When SrMg2N2 (P-3m1) (at 600 K) is calculated with DFT (r2SCAN), the frequency at 50% cumulative lattice thermal conductivity is 87 cm-1 and the frequency at 90% cumulative lattice thermal conductivity is 319 cm-1.

When orthorhombic GaInSr2S5 (Cmc2_1) (at 300 kelvin) is calculated with DFT (r2SCAN), the frequency at 50% cumulative lattice thermal conductivity is 41 cm-1 and the frequency at 90% cumulative lattice thermal conductivity is 148 cm-1.

We ran DFT (r2SCAN) on Li4Al3Ge3O12Br (P-43n) (at 600 K) and found that its frequency at 50% cumulative lattice thermal conductivity is 39 cm-1 and its frequency at 90% cumulative lattice thermal conductivity is 120 cm-1.

We ran r²SCAN+rVV10 on orthorhombic IO2F (P2_12_12_1) (at 300 kelvin) and found that its frequency at 50% cumulative lattice thermal conductivity is 48 cm-1 and its frequency at 90% cumulative lattice thermal conductivity is 292 cm-1.

When rhombohedral Cr3MnCu2Se8 (R-3m) (at 300 kelvin) is calculated with DFT (r2SCAN), the frequency at 50% cumulative lattice thermal conductivity is 45 cm-1 and the frequency at 90% cumulative lattice thermal conductivity is 105 cm-1.

When rutile FeF2 (at 300 kelvin) is calculated with r²SCAN+U, the frequency at 50% cumulative lattice thermal conductivity is 89 cm-1 and the frequency at 90% cumulative lattice thermal conductivity is 200 cm-1.

When Ba4YbRu3O12 (Cm) (at 300 K) is calculated with DFT (r2SCAN), the frequency at 50% cumulative lattice thermal conductivity is 52 cm-1 and the frequency at 90% cumulative lattice thermal conductivity is 175 cm-1.

When monoclinic Nb2MnMg2O8 (C2/c) (at 600 kelvin) is calculated with r²SCAN+U, the frequency at 50% cumulative lattice thermal conductivity is 72 cm-1 and the frequency at 90% cumulative lattice thermal conductivity is 358 cm-1.

When orthorhombic VS (Cmcm) (at 600 kelvin) is calculated with DFT (r2SCAN), the frequency at 50% cumulative lattice thermal conductivity is 96 cm-1 and the frequency at 90% cumulative lattice thermal conductivity is 193 cm-1.

When KNaReH9 (Pnma) (at 300 K) is calculated with DFT (r2SCAN), the frequency at 50% cumulative lattice thermal conductivity is 38 cm-1 and the frequency at 90% cumulative lattice thermal conductivity is 71 cm-1.

When LiCrSnS4 (Imma) (at 300 K) is calculated with DFT (r2SCAN), the frequency at 50% cumulative lattice thermal conductivity is 51 cm-1 and the frequency at 90% cumulative lattice thermal conductivity is 146 cm-1.

We ran DFT (r2SCAN) on tetragonal Sc2La2BaO7 (P4_2/mnm) (at 300 kelvin) and found that its frequency at 50% cumulative lattice thermal conductivity is 44 cm-1 and its frequency at 90% cumulative lattice thermal conductivity is 255 cm-1.

When orthorhombic VCa2O4Cl (Pbcm) (at 300 kelvin) is calculated with DFT (r2SCAN), the frequency at 50% cumulative lattice thermal conductivity is 74 cm-1 and the frequency at 90% cumulative lattice thermal conductivity is 272 cm-1.

When A15 Mo3Sn (Pm-3n) (at 300 K) is calculated with DFT (r2SCAN), the frequency at 50% cumulative lattice thermal conductivity is 100 cm-1 and the frequency at 90% cumulative lattice thermal conductivity is 191 cm-1.

We ran DFT (r2SCAN) on monoclinic Pb2LiNa3O6 (C2/m) (at 300 kelvin) and found that its frequency at 50% cumulative lattice thermal conductivity is 48 cm-1 and its frequency at 90% cumulative lattice thermal conductivity is 154 cm-1.

When ZnCoTeO6 (P-31c) (at 600 K) is calculated with r²SCAN+U, the frequency at 50% cumulative lattice thermal conductivity is 73 cm-1 and the frequency at 90% cumulative lattice thermal conductivity is 264 cm-1.

We ran r²SCAN+rVV10 on Sr3BiN (Pm-3m) (at 300 K) and found that its frequency at 50% cumulative lattice thermal conductivity is 65 cm-1 and its frequency at 90% cumulative lattice thermal conductivity is 288 cm-1.

When tetragonal In2FeO4 (I4_1/amd) (at 300 kelvin) is calculated with r²SCAN+U, the frequency at 50% cumulative lattice thermal conductivity is 51 cm-1 and the frequency at 90% cumulative lattice thermal conductivity is 148 cm-1.

When tetragonal Sr6N2Te3 (I4/mmm) (at 600 kelvin) is calculated with r²SCAN+rVV10, the frequency at 50% cumulative lattice thermal conductivity is 53 cm-1 and the frequency at 90% cumulative lattice thermal conductivity is 323 cm-1.

When monoclinic HfTl2Se3 (P2_1/m) (at 300 kelvin) is calculated with r²SCAN+rVV10, the frequency at 50% cumulative lattice thermal conductivity is 23 cm-1 and the frequency at 90% cumulative lattice thermal conductivity is 119 cm-1.

When CuNiF6 (R-3) (at 600 K) is calculated with r²SCAN+U, the frequency at 50% cumulative lattice thermal conductivity is 87 cm-1 and the frequency at 90% cumulative lattice thermal conductivity is 244 cm-1.

We ran DFT (r2SCAN) on HgP2 (Pna21) (at 600 K) and found that its frequency at 50% cumulative lattice thermal conductivity is 25 cm-1 and its frequency at 90% cumulative lattice thermal conductivity is 145 cm-1.

When Ga4SnSb2Se (I-42m) (at 600 K) is calculated with r²SCAN+rVV10, the frequency at 50% cumulative lattice thermal conductivity is 35 cm-1 and the frequency at 90% cumulative lattice thermal conductivity is 83 cm-1.

When tetragonal Al3Ti (I4/mmm) (at 600 kelvin) is calculated with DFT (r2SCAN), the frequency at 50% cumulative lattice thermal conductivity is 196 cm-1 and the frequency at 90% cumulative lattice thermal conductivity is 293 cm-1.

We ran DFT (r2SCAN) on cubic TlNaCs2F6 (Fm-3m) (at 300 kelvin) and found that its frequency at 50% cumulative lattice thermal conductivity is 36 cm-1 and its frequency at 90% cumulative lattice thermal conductivity is 112 cm-1.

When triclinic Ba3Ge2B6O16 (P-1) (at 300 kelvin) is calculated with DFT (r2SCAN), the frequency at 50% cumulative lattice thermal conductivity is 56 cm-1 and the frequency at 90% cumulative lattice thermal conductivity is 240 cm-1.

We ran DFT (r2SCAN) on orthorhombic NdLiGeO4 (Pbcn) (at 300 kelvin) and found that its frequency at 50% cumulative lattice thermal conductivity is 62 cm-1 and its frequency at 90% cumulative lattice thermal conductivity is 161 cm-1.

We ran DFT (r2SCAN) on Ba2InNbO6 (Fm-3m) (at 600 K) and found that its frequency at 50% cumulative lattice thermal conductivity is 85 cm-1 and its frequency at 90% cumulative lattice thermal conductivity is 247 cm-1.

We ran DFT (r2SCAN) on triclinic ZnCsBP2O8 (P-1) (at 300 kelvin) and found that its frequency at 50% cumulative lattice thermal conductivity is 40 cm-1 and its frequency at 90% cumulative lattice thermal conductivity is 526 cm-1.

We ran DFT (r2SCAN) on orthorhombic CrAsTe (Pca2_1) (at 600 kelvin) and found that its frequency at 50% cumulative lattice thermal conductivity is 60 cm-1 and its frequency at 90% cumulative lattice thermal conductivity is 89 cm-1.

When beta-Y2Si2O7 (at 600 kelvin) is calculated with DFT (r2SCAN), the frequency at 50% cumulative lattice thermal conductivity is 78 cm-1 and the frequency at 90% cumulative lattice thermal conductivity is 353 cm-1.

We ran DFT (r2SCAN) on eta-UO3 (at 300 kelvin) and found that its frequency at 50% cumulative lattice thermal conductivity is 51 cm-1 and its frequency at 90% cumulative lattice thermal conductivity is 266 cm-1.